A Zn atom (bonded to 4 O; to 5 O without the defect; 2.20 Å from the defect) at an O vacancy (charge 0; the missing O was bonded to 1 Ga and 2 Zn; nearest metals Ga at 1.5 Å, Zn at 1.5 Å, Zn at 2.2 Å, Ga at 3.2 Å and Ga at 3.6 Å) in InGaZnO4 in the amorphous phase was studied in r2SCAN meta-GGA (remark: such values missed their lab check; a learned potential made the glass), where its quadrupole coupling C_Q of ⁶⁷Zn equals 13.0 MHz and its field-gradient asymmetry η equals 0.52.